amorphous Ta2O5 with 4.7 OH/nm², reaction O-H* + MoOF4 → O-MoOF3* + HF, simulation cell cross-section 1.27 nm²
functional: r²SCAN+rVV10
remark: one patch of a glass that a learned potential made; the slab has a lower form
Mo–O bond length of the newly formed bond in the product: 1.79 angstrom

α-cristobalite SiO2(101) with 4.9 single silanols per nm², reaction O-MoCl4* + H2O + H2O → O-MoCl3(OH)* + HCl + H2O (co-reactant's ligand exchange; following O-H* + MoCl5 → O-MoCl4* + HCl; the grafted Mo is bonded to one O of the surface), 1.63 nm² cell
functional: r²SCAN+rVV10
length of the newly formed Mo-O bond in the product: 1.87 angstrom

OH/NH-covered β-Si3N4(0001), with 6.0 OH nm⁻² and 6.0 NH nm⁻², reaction Mo(cht)(CO)3 → Mo(cht)(CO)2* + CO (Mo(cht)(CO)3 = tricarbonyl(cycloheptatriene)molybdenum), simulation cell cross-section 1.50 nm²
functional: r²SCAN+rVV10
remark: the slab has a lower form
Mo–O bond length of the newly formed bond in the product: 2.28 angstrom

amorphous WO3 with 4.1 OH per nm² (a model of tungsten's native oxide), reaction MoO2Br2 → MoO2Br* + Br*, 1.46 nm² cell
functional: r²SCAN+rVV10
remark: a structure isn't fully relaxed; one patch of a glass that a learned potential made
Mo–O bond length of the newly formed bond in the product: 1.85 angstrom
Br–W bond length of the newly formed bond in the product: 2.49 angstrom

amorphous TiO2 with 4.1 OH per nm², reaction MoOCl4 → MoOCl3* + Cl*, 1.46 nm² cell
functional: r²SCAN+rVV10
remark: one patch of a glass that a learned potential made
Mo–O bond length of the newly formed bond in the product: 1.99 angstrom
Cl–Ti bond length of the newly formed bond in the product: 2.38 angstrom

Cu native-oxide surrogate, Cu2O(100) with 5.6 bridging OH per square nanometer, reaction MoOF4 → MoOF3* + F*, simulation cell cross-section 1.43 nm²
functional: r²SCAN+rVV10
Mo–O bond length of the newly formed bond in the product: 2.07 angstrom
F–Cu bond length of the newly formed bond in the product: 2.16 angstrom

hydroxylated (-111) surface of monoclinic HfO2, bearing 2.3 terminal and 2.3 bridging OH groups per square nanometre, reaction O-H* + Mo(NtBu)2(NMe2)2 → O-Mo(NtBu)2(NMe2)* + HNMe2 (first ligand exchange), periodic surface cell, 1.31 nm²
functional: r²SCAN+rVV10
length of the newly formed Mo-O bond in the product: 2.07 angstrom